Calculated properties

* CrMoO3 [R-3], (0001) surface: r2SCAN+U surface energy 1.62 J m⁻²
* Mn$_3$Si [No. 194], (10$\bar{1}$0) facet: r²SCAN surface energy 1.65 J m⁻²
* Mg3VCoNi [F-43m], (100) surface: r²SCAN surface energy 1.60 J m⁻²
* Ba$_3$Tc$_2$O$_7$ [No. 139], (001) facet: r²SCAN surface energy 0.46 J m⁻²